Computed values

[r²SCAN+rVV10] rhombohedral lead arsenide (Pb3As2) [R-3m, #166]: density ρ = 8.94 g/cm³, E_coh per atom = 3.19 eV atom⁻¹, electronic density of states at the Fermi level N(EF) = 0.167 per eV per atom
[r²SCAN+rVV10] trigonal Mg3Ga4Se6S3 [P-3m1, #164]: density ρ = 4.27 g/cm³, decomposition energy ΔEd (compound minus competing phases) = 10 meV per atom, E_coh per atom = 3.75 eV atom⁻¹
[r2SCAN meta-GGA] tetragonal radium hafnium sulfide (RaHfS3) [I4/mcm, #140]: density ρ = 6.58 g/cm³, decomposition energy ΔEd (compound minus competing phases) = -10 meV per atom, E_coh per atom = 5.45 eV atom⁻¹
[r²SCAN+rVV10] monoclinic KGe5As5P2 [C2/m, #12]: density ρ = 4.46 g/cm³, decomposition energy ΔEd (compound minus competing phases) = 12 meV per atom, E_coh per atom = 3.51 eV atom⁻¹
[r2SCAN meta-GGA] tetragonal calcium osmium arsenide (CaOs2As2) [I4/mmm, #139]: density ρ = 10.36 g/cm³, decomposition energy ΔEd (compound minus competing phases) = 232 meV per atom, E_coh per atom = 5.18 eV atom⁻¹, electronic density of states at the Fermi level N(EF) = 0.28 per eV per atom
[r2SCAN meta-GGA] tetragonal magnesium manganese hafnium nitride (MgMnHf2N4) [I-4m2, #119]: density ρ = 9.13 g/cm³, E_coh per atom = 6.11 eV atom⁻¹, electronic density of states at the Fermi level N(EF) = 0.102 per eV per atom
[r2SCAN meta-GGA] CaGaAl [Pnma]: density ρ = 3.53 g/cm³, decomposition energy ΔEd (compound minus competing phases) = 0 meV per atom, E_coh per atom = 3.32 eV atom⁻¹, electronic density of states at the Fermi level N(EF) = 0.25 per eV per atom
[r2SCAN meta-GGA] cubic La-Pt compound La8Pt [Fm-3m, #225]: density ρ = 6.39 g/cm³, E_coh per atom = 4.35 eV atom⁻¹, electronic density of states at the Fermi level N(EF) = 1.338 per eV per atom
[GGA-PBE] cubic Lu-Tc-Mn-Al compound LuTcMnAl [F-43m, #216]: density ρ = 8.88 g/cm³, decomposition energy ΔEd (compound minus competing phases) = 242 meV per atom, E_coh per atom = 4.65 eV atom⁻¹, electronic density of states at the Fermi level N(EF) = 1.42 per eV per atom
[r²SCAN+rVV10] monoclinic zirconium oxide [P21/c, #14]: density ρ = 5.84 g/cm³, decomposition energy ΔEd (compound minus competing phases) = -375 meV per atom, E_coh per atom = 7.69 eV atom⁻¹; vs experimental value: density = 5.68 g/cm³ (α, monoclinic, 293 K), cohesive energy = 7.63 eV per atom (monoclinic, atomization enthalpy at 298 K, thermochemical cycle)
[r2SCAN meta-GGA] Li3GaAl2O6 [C2/m]: density ρ = 4.02 g/cm³, decomposition energy ΔEd (compound minus competing phases) = 20 meV per atom, E_coh per atom = 5.35 eV atom⁻¹
[r²SCAN+rVV10] orthorhombic HfSeIBr [Pnma, #62]: density ρ = 6.07 g/cm³, E_coh per atom = 4.46 eV atom⁻¹